{"compound": "3C-silicon carbide", "space_group": "F-43m", "system": "Fe at the C position, charge state +3, 3 unpaired electrons, off-site Fe resembling a vacancy-interstitial pair, free-carrier scattering neglected, defect concentration 1 × 10²⁰ cm⁻³", "method": "r2SCAN + T-matrix and Boltzmann transport", "remark": "this method missed its lab check on dopants that give free carriers; the defect's scattering is probably a little low; leaves out scattering by the defect's spin or reorientation; may not be converged in the phonon mesh", "lattice contribution to thermal conductivity at 300 K including boundary scattering with Lb = 20 nm [W/(m·K)]": 25.2, "lattice contribution to thermal conductivity at 300 K including boundary scattering with Lb = 100 nm [W/(m·K)]": 46.6, "lattice contribution to thermal conductivity at 300 K including boundary scattering with Lb = 1000 nm [W/(m·K)]": 71.8}
{"compound": "α-aluminum oxide", "space_group": "R-3c", "system": "Sc at the Al position, spin-1/2 defect with q = -1, phonon-electron scattering omitted, mean over crystal directions", "method": "r2SCAN + T-matrix and Boltzmann transport", "remark": "this method missed its lab check on dopants that give free carriers; the defect's scattering is probably a little low; leaves out scattering by the defect's spin or reorientation", "lattice thermal conductivity at 300 K for a defect concentration of 1 × 10¹⁷ cm⁻³ [W/(m·K)]": 39.5, "lattice thermal conductivity (LTC) with 1 × 10^18 defects/cm^3 at T = 300 K [W/(m·K)]": 39.4, "lattice thermal conductivity at 300 K for a defect concentration of 1 × 10¹⁹ cm⁻³ [W/(m·K)]": 38.6, "phononic thermal conductivity at 300 K with 1 × 10²⁰ defects per cubic centimeter [W/(m·K)]": 33.4, "lattice thermal conductivity κL (300 K, 1e21 defects/cm³) [W/(m·K)]": 20.8}
{"compound": "C", "space_group": "Fd-3m", "system": "Ba on C's site, charge -2, no free-carrier scattering, 1e20 defects/cm³", "method": "PBEsol (partly with r2SCAN force constants) + T-matrix and Boltzmann transport", "remark": "the same calculation in r2SCAN missed its lab check on dopants that give free carriers; from a small supercell, whose images affect the defect strongly", "κL (300 K, defect mass perturbation only) [W/(m·K)]": 514, "lattice thermal conductivity κL at 300 K including only the force-constant perturbation of the defect [W/(m·K)]": 566}
{"compound": "bixbyite indium(III) oxide", "system": "B at the O position, charge state +5, off-site B (interstitial–vacancy-like), free-carrier scattering neglected, defect concentration 1×10²⁰ cm⁻³", "method": "PBEsol (partly with r2SCAN force constants) + T-matrix and Boltzmann transport", "remark": "the same calculation in r2SCAN missed its lab check on dopants that give free carriers", "κL (300 K, defect mass perturbation only) [W/(m·K)]": 12.8}
{"compound": "ZnInGaO4", "space_group": "R3m", "system": "Sr on In's site, ordered model, charge -1, no free-carrier scattering, 1e20 defects/cm³", "method": "HSE06 (partly with r2SCAN force constants) + T-matrix and Boltzmann transport", "remark": "the same calculation in r2SCAN missed its lab check on dopants that give free carriers; the defect's scattering is probably a little low; the real, disordered material conducts heat much less well", "300 K lattice thermal conductivity k⊥c [W/(m·K)]": 26.1, "c-axis lattice thermal conductivity κL at 300 K [W/(m·K)]": 17.0}
{"compound": "ZB gallium arsenide", "system": "C at an interstitial site, neutral charge state, spin moment 2 μB, defect density 1×10²⁰ cm⁻³", "method": "PBEsol (partly with r2SCAN force constants) + T-matrix and Boltzmann transport", "remark": "the same calculation in r2SCAN missed its lab check; leaves out scattering by the defect's spin or reorientation; from a small supercell, whose images affect the defect strongly", "lattice contribution to thermal conductivity at 300 K including boundary scattering with Lb = 20 nm [W/(m·K)]": 4.85, "lattice contribution to thermal conductivity at 300 K including boundary scattering with Lb = 100 nm [W/(m·K)]": 8.92, "lattice contribution to thermal conductivity at 300 K including boundary scattering with Lb = 1000 nm [W/(m·K)]": 14.5}
{"compound": "wurtzite indium nitride", "space_group": "P6_3mc", "system": "C at the N position, neutral spin-1/2 defects at 1×10²⁰ cm⁻³, direction-averaged", "method": "r2SCAN + T-matrix and Boltzmann transport", "remark": "this method missed its lab check; leaves out scattering by the defect's spin or reorientation; rough, as its electronic state depends on the k-points; sensitive to a small gap between the defect's levels", "lattice contribution to thermal conductivity at 300 K including boundary scattering with Lb = 20 nm [W/(m·K)]": 10.6, "lattice contribution to thermal conductivity at 300 K including boundary scattering with Lb = 100 nm [W/(m·K)]": 23.4, "lattice contribution to thermal conductivity at 300 K including boundary scattering with Lb = 1000 nm [W/(m·K)]": 39.7}
{"compound": "cassiterite (tin dioxide)", "system": "Cu at the Sn position, charge state -1, 2 unpaired electrons, free-carrier scattering neglected, directionally averaged", "method": "HSE06 (partly with r2SCAN force constants) + T-matrix and Boltzmann transport", "remark": "the same calculation in r2SCAN missed its lab check on dopants that give free carriers; the defect's scattering is probably a little low; leaves out scattering by the defect's spin or reorientation", "lattice thermal conductivity at 300 K for a defect concentration of 1 × 10¹⁷ cm⁻³ [W/(m·K)]": 47.7, "lattice thermal conductivity (LTC) with 1 × 10^18 defects/cm^3 at T = 300 K [W/(m·K)]": 47.6, "lattice thermal conductivity at 300 K for a defect concentration of 1 × 10¹⁹ cm⁻³ [W/(m·K)]": 46.9, "phononic thermal conductivity at 300 K with 1 × 10²⁰ defects per cubic centimeter [W/(m·K)]": 41.5, "lattice thermal conductivity κL (300 K, 1e21 defects/cm³) [W/(m·K)]": 24.7}
{"compound": "β-gallium(III) oxide", "system": "Cr at the Ga position, octahedral Ga site, charge state +1, 2 unpaired electrons, no free-carrier scattering, 1×10²⁰ cm⁻³, axes b < c < a", "method": "HSE06 (partly with r2SCAN force constants) + T-matrix and Boltzmann transport", "remark": "the same calculation in r2SCAN missed its lab check on dopants that give free carriers; the defect's scattering is probably a little low; leaves out scattering by the defect's spin or reorientation; the change in the bonds probably reaches beyond the atoms calculated", "lattice thermal conductivity along the a axis at 300 K [W/(m·K)]": 10.8, "lattice thermal conductivity along the b axis at 300 K [W/(m·K)]": 16.9, "lattice contribution to the thermal conductivity normal to both the a and b axes at 300 K [W/(m·K)]": 14.5}
{"compound": "β-silicon nitride", "space_group": "P6_3/m", "system": "Pt at an interstitial site, charge q = 0, n_def = 1×10²⁰ cm⁻³", "method": "r2SCAN + T-matrix and Boltzmann transport", "remark": "this method missed its lab check; may not be converged in the phonon mesh; the change in the bonds probably reaches beyond the atoms calculated; this method makes the pure crystal's conductivity far too high", "300 K lattice thermal conductivity k⊥c [W/(m·K)]": 72.1, "c-axis lattice thermal conductivity κL at 300 K [W/(m·K)]": 165}